First-principles data

one Mg atom on suspended single-layer 1H-WSe2 with a vacancy cluster of one W plus three nearest-neighbour Se atoms, cut from the top face, transition-state structure for through-plane migration across the sheet / r²SCAN+rVV10 / height above the sheet's mid-plane: -0.40 Å / Bader charge of Mg: 1.60 e / Hirshfeld moment of Mg: 0.02 μB / net spin moment: 0 μB / shortest Mg-Se distance: 2.46 Å / shortest Mg-W distance: 3.07 Å
Ni adatom on a free-standing 1H-MoTe2 monolayer containing a single top-layer Te vacancy, relaxed adsorption configuration, approached from below / r²SCAN+rVV10 (remark: this method missed its lab check) / height above the sheet's mid-plane: -0.63 Å
one Ir atom on free-standing monolayer 1H-MoSe2 with a vacancy of one Mo and three of its Se neighbours (cut from the upper face), where it lands from below / r²SCAN+rVV10 (remark: this method missed its lab check) / height above the sheet's mid-plane: -0.43 Å
one Cu atom on free-standing single-layer trigonal-prismatic (1H) MoS2 with one top-face S vacancy, at 4% biaxial tensile strain, where the adatom comes to rest after approaching the upper face / r²SCAN+rVV10 (remark: this method missed its lab check) / height above the sheet's mid-plane: 1.67 Å
single Cu atom on freestanding h-BN monolayer with a 21.8° tilt grain boundary of pentagon-heptagon (5-7) pairs containing B-B bonds, transition-state structure for through-plane migration across the sheet / r²SCAN+rVV10 / height above the sheet's mid-plane: 0.05 Å / Bader charge of Cu: 0.31 e / Hirshfeld moment of Cu: 0.24 μB / net spin moment: 1 μB / shortest Cu-N distance: 1.79 Å / shortest Cu-B distance: 1.90 Å
single Ga atom on freestanding h-BN monolayer with a 21.8° tilt grain boundary of pentagon-heptagon (5-7) pairs containing B-B bonds, transition-state structure for through-plane migration across the sheet / r²SCAN+rVV10 / height above the sheet's mid-plane: -0.02 Å / Bader charge of Ga: 1.02 e / Hirshfeld moment of Ga: 0.14 μB / net spin moment: 1 μB / shortest Ga-N distance: 1.80 Å / shortest Ga-B distance: 1.90 Å
one K atom on a free-standing 1H-MoS2 sheet with an O impurity on one S site of the upper surface, where the adatom comes to rest after approaching the upper face / r²SCAN+rVV10 (remark: this method missed its lab check) / height above the sheet's mid-plane: 3.53 Å
one Ca atom on suspended single-layer 1H-WS2 with a vacancy cluster of one W plus three nearest-neighbour S atoms, cut from the top face, where the adatom comes to rest after approaching the upper face / r²SCAN+rVV10 (remark: this method missed its lab check) / height above the sheet's mid-plane: 1.07 Å